First-principles data

- ZrCuSi2 (P4/nmm): DFT (r2SCAN) atomic volume 15.5 Å³ per atom
- Ca<sub>20</sub>Si<sub>8</sub>O<sub>42</sub>C<sub>3</sub> (P1): DFT (r2SCAN) atomic volume 13.3 Å³ per atom